Calculated properties

Within DFT-PBEsol, orthorhombic Ga₂NSb [Pmc2₁] (+2.4% strain applied along the [100] axis) (remark: without LO-TO splitting) is found to have an ω_max(Γ) of 565 1/cm.

Within r2SCAN0, monoclinic NaLiZn₂I₆ [Cm] is found to have a computed VBM–CBM gap of 4.55 eV.

monoclinic Cs₂Ga₂BiAsO [Cm] was studied in DFT-PBEsol, where its atomic volume equals 28.7 Å^3/atom.

ilmenite CdSnO3 [R-3] (+0.75% uniaxial strain along [11-20]) was studied in DFT-PBEsol, where its minimum optical phonon frequency ω_min at the Γ point (imaginary modes negative) equals 102.3 1/cm.

Within AM05, cubic aluminium orthovanadate (AlVO₄) [Fd-3m] is found to have an atomic volume of 11.0 Å^3/atom.

Ga5AlSb4As2 [P3m1] was studied in DFT-r2SCAN, where its N(E) within ~0.4 eV of EF equals 0.050 states/eV per atom.

Within DFT-PBEsol, Ba2ZnCd [P4/mmm] (on the lattice of Ba2ZnIn) is found to have an in-plane ρλ product of 14.98 10⁻¹⁶ Ω m² and a bulk resistivity × MFP, c direction of 14.63 10⁻¹⁶ Ω m².

Within DFT-HSE06, orthorhombic MnAlSn [Pnma] ((001) biaxial strain, ε = +1.6%) is found to have a unit-cell parameter a of 6.614 angstrom, a cell length b of 3.280 angstrom, a c lattice constant of 8.474 angstrom, a mass density of 7.248 g/cm³, an average nearest-neighbor distance of 2.608 angstrom and a minimum distance from Mn to its nearest neighbors of 2.591 angstrom.

tetragonal magnesium gallium selenide (MgGa₂Se₄) [I-42m] was studied in PET-MAD-S 1.6 (machine-learned potential), where its minimum optical phonon frequency ω_min at the Γ point (imaginary modes negative) equals 84.55 1/cm.

Within MS-B86bl, α-NaAlO2 [R-3m] is found to have an atomic volume of 9.7 Å^3/atom.

tetragonal Y₂IrIn [P4/mmm] was studied in BLYP (remark: doubtful), where its mean carrier speed at the Fermi energy equals 3.489 10⁵ m/s.

tetragonal PbCd₃S₄ [I-42m] was studied in DFT-r2SCAN, where its static dielectric constant ε0 equals 10.4.

Within DFT-PBEsol, Sr2AuAs [Fm-3m] (on the lattice of Ba2AuAs) is found to have a minimum optical phonon frequency ω_min at the Γ point (imaginary modes negative) of 42.37 1/cm.

Within DFT-PBEsol, rhombohedral CsYIn₂Br₆ [R3] is found to have a mass density of 3.923 g/cm³, an average nearest-neighbor distance of 2.936 angstrom, a unit-cell parameter a of 8.056 angstrom, a c lattice constant of 21.03 angstrom and a mean nearest-neighbour (NN) separation for bromine of 2.790 angstrom.

Within DFT-PBEsol, rhombohedral Cu₄Ni₂Sn₃Sb₃ [R32] (+3% equibiaxial strain in (11-20), other strain components zero) is found to have a minimum optical phonon frequency ω_min at the Γ point (imaginary modes negative) of 73.08 1/cm.

hexagonal Y₂Ni₂Te [P-6m2] ((0001) biaxial strain, ε = -1%) was studied in PBEsol+DMFT, where its maximum dynamically screened moment of a d shell in the paramagnetic state equals 0.110 Bohr magnetons, its largest equal-time local magnetic moment of any d shell equals 1.012 Bohr magnetons and its mass enhancement m*/m equals 1.235.